Compound, Symmetry, Method, net magnetic moment μ [Bohr magnetons per atom]
orthorhombic NiFeS2, Pccm, r²SCAN+rVV10, 0.00